First-principles data

| Crystal | Symmetry | Method | Result |
|---|---|---|---|
| La8PdIn2 | Immm | r2SCAN meta-GGA | nearest neighbours (La–Pd) 2.94 Å; nearest neighbours (La–La) 3.32 Å; nearest neighbours (La–In) 3.42 Å |
| Y3AlTe6 | Cmc21 | r2SCAN+rVV10 | mean Bader charge (Y) 1.85 e; mean Bader charge (Al) 1.99 e; mean Bader charge (Te) -1.26 e |